| formula | symmetry | theory | energy of formation [eV/atom] |
|---|---|---|---|
| ordered CuIn0.5Ga0.5O2 | R-3m, No. 166 | HSE06 hybrid DFT | -1.3 |